First-principles data

compound  symmetry  system  theory  result
GdCo2Ge2  I4/mmm, no. 139  [001], [100] shear strain component = +3%  PBEsol+SOC  mean density of states in a window of roughly ±0.4 eV centred on E_F 0.754 states/eV per atom; maximum local spin moment 6.772 μ_B; maximum absolute site-resolved orbital moment m_orb 0.049 μ_B
Fe2Se3  R-3, no. 148  opposite spins on successive (10-10) layers  r²SCAN  mean density of states in a window of roughly ±0.4 eV centred on E_F 0.643 states/eV per atom; maximum local spin moment 2.750 μ_B
MnFePtNi  Pmmm, no. 47  -  LDA  mean density of states in a window of roughly ±0.4 eV centred on E_F 1.085 states/eV per atom; maximum local spin moment 2.885 μ_B
MnCo2Bi3S6  C2/m, no. 12  -  HSE06  mean density of states in a window of roughly ±0.4 eV centred on E_F 0.204 states/eV per atom; spin polarization around the Fermi energy 37.27 %; maximum local spin moment 4.028 μ_B
ordered Sn3.5Si0.5Pb3  R3m, no. 160  -  PBEsol  mean density of states in a window of roughly ±0.4 eV centred on E_F 0.224 states/eV per atom
Cu2SnTe3  Cc, no. 9  [001] axis strained uniaxially by -3%  PBEsol  mean density of states in a window of roughly ±0.4 eV centred on E_F 0.265 states/eV per atom; energy relative to the unstrained structure 4.624 meV atom⁻¹; axial stress under uniaxial loading (tensile positive) -1.693 GPa
TaMnPtRh  I-4m2, no. 119  -  PBEsol  mean density of states in a window of roughly ±0.4 eV centred on E_F 0.724 states/eV per atom; Voigt–Reuss–Hill shear modulus 120.7 GPa; Young's modulus (Voigt–Reuss–Hill average) 309.4 GPa; highest Γ-point phonon frequency of the simulation cell 234.3 cm^-1; maximum local spin moment 2.799 μ_B; Poisson's ratio from the Hill-averaged bulk and shear moduli 0.282
HfVPt2Se8  P2/m  spins ferromagnetic  r²SCAN+D3(BJ)  mean density of states in a window of roughly ±0.4 eV centred on E_F 0.352 states/eV per atom; spin polarization around the Fermi energy 40.52 %; maximum local spin moment 1.538 μ_B
Zr2TiCo3Cu6  Fmmm, no. 69  -0.8% equibiaxial strain in (001)  r²SCAN  mean density of states in a window of roughly ±0.4 eV centred on E_F 0.382 states/eV per atom; energy relative to the unstrained structure 0.885 meV atom⁻¹; ⟨σ_∥⟩ (tension positive) -1.334 GPa
HfSbTe4  P-3m1, no. 164  ordering with C2/m symmetry, 0% of pairs unlike  rev-vdW-DF2  mean density of states in a window of roughly ±0.4 eV centred on E_F 0.469 states/eV per atom; E − E(C2/m order, 67% unlike pairs) -1.031 meV atom⁻¹
VCo4Ga3  Cmcm, no. 63  -  r²SCAN+rVV10  mean density of states in a window of roughly ±0.4 eV centred on E_F 0.486 states/eV per atom; spin polarization around the Fermi energy 42.29 %; maximum local spin moment 0.772 μ_B
Ti3GaN2  P6_3/mmc, no. 194  at 7.5 gigapascals  HISS  mean density of states in a window of roughly ±0.4 eV centred on E_F 0.360 states/eV per atom